NdRu2B2 (space group Fddd), (101) surface / r2SCAN meta-GGA / surface energy: 1.92 J/m2
Sc4Zn (space group I4/mmm), (001) surface / r2SCAN meta-GGA / surface energy: 1.17 J/m2
Hf3ZrO (space group P-1), (2 -1 1) slab / r2SCAN meta-GGA / surface energy: 2.15 J/m2
NbPt2 (space group Immm), (0 1 5) slab / DFT (PBEsol) / surface energy: 2.60 J/m2
Cu6ZnFe2Si3S12 (space group I-4), (1 1 0) slab / r2SCAN meta-GGA (remark: may be polar) / surface energy: 0.63 J/m2
Sr2SF2 (space group P-3m1), (01-13) surface / r2SCAN meta-GGA / surface energy: 0.55 J/m2
Fe13Ge3 (space group Pm-3m), (210) surface / r2SCAN meta-GGA / surface energy: 2.02 J/m2
Hg2ZnS3 (space group Cc), (33-1) surface / r2SCAN meta-GGA / surface energy: 0.33 J/m2
LiNbO3-type ZnSnO3 (space group R3c), (10-17) slab / r2SCAN meta-GGA / surface energy: 1.63 J/m2
GaNbI8 (space group C2/m), (1 1 -1) slab / r²SCAN+U / surface energy: 0.03 J/m2
Sc2Al3 (space group Fdd2), (1 2 0) slab / r2SCAN meta-GGA / surface energy: 1.40 J/m2
BiSc2O2 (space group I4/mmm), (1 0 2) slab / r²SCAN+rVV10 / surface energy: 1.01 J/m2
Sc2MgHg (space group Fm-3m), (1 1 0) slab / r²SCAN+rVV10 / surface energy: 1.23 J/m2
AgAlTe2 (space group I-42d), (110) surface / r2SCAN meta-GGA / surface energy: 0.32 J/m2
orthorhombic perovskite SrOsO3, (2 1 0) slab / r2SCAN meta-GGA / surface energy: 1.26 J/m2
Zr3GaO (space group Cmcm), (0 0 1) slab / r2SCAN meta-GGA / surface energy: 2.02 J/m2
HfCo2Si2 (space group I4/mmm), (1 0 5) slab, spin polarization neglected / r2SCAN meta-GGA / surface energy: 2.29 J/m2
PbPdBr6 (space group C2/c), (1 1 -1) slab / r2SCAN meta-GGA / surface energy: 0.13 J/m2
Zr5Te6 (space group P-3m1), (11-21) slab / r2SCAN meta-GGA / surface energy: 0.69 J/m2
Rb2TiTeS2 (space group Cmcm), (111) surface / r²SCAN+rVV10 / surface energy: 0.32 J/m2
Li2TaNbO6 (space group R3), (01-15) slab / r2SCAN meta-GGA / surface energy: 1.25 J/m2
Sr2FeAl3O8 (space group P2_1), (0 1 1) slab / r2SCAN meta-GGA / surface energy: 1.28 J/m2
HfCuSiAs (space group P4/nmm), (103) surface / DFT (PBEsol) / surface energy: 1.60 J/m2
Lu2Te3 (space group Fddd), (1 0 2) slab / r2SCAN meta-GGA / surface energy: 0.49 J/m2